{"compound": "the gas-phase reaction ZrI → Zr + I", "method": "CCSD(T)//PBE0-D3(BJ)", "remark": "not checked against measurements; spin-orbit coupling is treated only roughly; a ground state's spin is unsure", "BDE at 298 K [kJ mol⁻¹]": 299.3}